Compound; Space group; System; expt.; Functional; Calculated band-gap energy [eV]
Hf2Zr3S7Se3; P3m1; -; -; GLLB-SC; 1.15
ZnSnO2; P4/nmm; -; -; PBE+D3; 1.28
Au2PbS3; #9; -; -; optB86b-vdW; 0.34
TiSTe; P3m1; -; -; DFT-HSE06; 0.00
BaCaO6Ti2; #225; -; -; HSE03; 2.99
HfO6PbZn2; #146; -; -; PBE0@PBE; 4.01
MoSe7TeW3; #8; +3.38% shear deformation between [001] and [010]; -; PBE0; 2.01
BaFe2LaO6; #155; -; -; DFT-HSE06; 0.00
Cd2MgSe4Zn; #82; under biaxial strain of -2.4% in the (001) plane; -; HSE06@PBE; 1.95
SiO2; P6222; +0.75% uniaxial strain along [1-100]; unstrained SiO2 (phase not stated): band gap = 9.0 eV (300 K); DFT-PBEsol; 5.52
cubic CdSe; #216; -1.5% strain applied along the [001] axis; unstrained CdSe (zincblende, F-43m): band gap = 1.7 eV (300 K); B3LYP; 1.52
ordered Na0.75Rb0.25F; #65; Imma configuration, 42% heteroatomic pairs; -; MS2; 5.72